Simulation summary

[ωB97M(2)//PBE0-D3(BJ)] gas-phase reaction Al(N(CH3)2)Br2 → AlHBr2 + CH3NCH2 (remark: the same calculation in ωB97M-V missed its lab check on main-group barriers; the saddle lies below the separated products): enthalpy barrier at 298 K for one step = 168.8 kJ/mol